r²SCAN predicts that Ag3 Ca6 Sn5 [Cm] has an E_form of -0.62 eV/atom.
r²SCAN gives In3 Th1 [Pm-3m] an E_form of -0.46 eV/atom.
r²SCAN+rVV10 predicts that Bi1 Li2 Sb1 Te4 [P2/m] has an E_form of -0.55 eV/atom.
r²SCAN gives Cu1 P4 Si3 [Fmm2] an E_form of -0.18 eV/atom.